Calculations on orthorhombic Al2OS7W2 (Imm2) with hybrid DFT (HSE06) (remark: doubtful: the cell and its end members may not have kept one structure) yield an E_mix (ref. WAlO4 and WAlS4, both Cmmm) of 18.50 meV per atom.
Calculations on orthorhombic Al2O3S5W2 (Imm2) with DFT (PBEsol) (remark: doubtful: the cell and its end members may not have kept one structure) yield an E_mix (ref. WAlO4 and WAlS4, both Cmmm) of 59.91 meV per atom.